DFT results

trigonal Nb<sub>10</sub>Pb<sub>7</sub> (space group P-31m), (0001) in-plane biaxial strain of -2.4%
functional: HISS
V/N: 20.2 Å³ per atom

trigonal Ge<sub>2</sub>Si<sub>5</sub>C (space group P3m1), pressurized to 3 GPa
functional: DFT (LDA)
near-Fermi-level density of states (DOS, window half-width ≈ 0.2 eV): 0.117 states/eV per atom